Calculated properties

At the r2SCAN+rVV10 level, Zr3CuZn2 (P4/mmm) shows a density of electronic states g(E) within roughly 0.2 eV on either side of the Fermi level of 0.827 states/eV per atom.
According to HSEsol, Y2SiS (P4/mmm) (on the lattice of Y2SiSe) has a density of electronic states g(E) within roughly 0.2 eV on either side of the Fermi level of 0.139 states/eV per atom.
According to r²SCAN, Al3Fe2Ca (P4/mmm) (+1.12% shear deformation between [110] and [001]) has a density of electronic states g(E) within roughly 0.2 eV on either side of the Fermi level of 0.507 states/eV per atom, a spin polarization near EF of -31.59 %, a maximum local spin moment of 2.416 Bohr magnetons, a strain energy of 0.313 meV atom⁻¹ and a shearing stress of 0.610 GPa.
According to HISS, Mo3As (Pm-3n) (remark: doubtful) has a density of electronic states g(E) within roughly 0.2 eV on either side of the Fermi level of 0.402 states/eV per atom.
According to HISS, Bi2Ni (C2/m) (under uniaxial strain of +2.4% in the [001] direction, other dimensions fixed) has a density of electronic states g(E) within roughly 0.2 eV on either side of the Fermi level of 0.350 states/eV per atom, a strain energy of 3.416 meV atom⁻¹ and a stress along the uniaxial loading direction (positive for tension) of 1.837 GPa.
According to HSE06, NiTiSi2 (P4/nmm) has a density of electronic states g(E) within roughly 0.2 eV on either side of the Fermi level of 0.486 states/eV per atom, a modulus of rigidity (Hill average) of 87.22 GPa, an E_VRH of 218.1 GPa, an elastic tensor component C11 of 253.5 GPa, an elastic tensor component C12 of 106.3 GPa and an elastic tensor component C13 of 95.00 GPa.
At the HSE06 level, NbCo2Si2 (I4/mmm) ((100) biaxial strain, ε = +1.6%) shows a density of electronic states g(E) within roughly 0.2 eV on either side of the Fermi level of 0.341 states/eV per atom, a strain energy of 8.332 meV atom⁻¹ and a mean biaxial stress (tension positive) of 6.464 GPa.
At the r2SCAN+SOC level, SnAg7 (Fm-3m) ((111) in-plane biaxial strain of +1.5%, no out-of-plane cell relaxation) shows a density of electronic states g(E) within roughly 0.2 eV on either side of the Fermi level of 0.248 states/eV per atom, a strain energy of 5.406 meV atom⁻¹ and a mean biaxial stress (tension positive) of 3.055 GPa.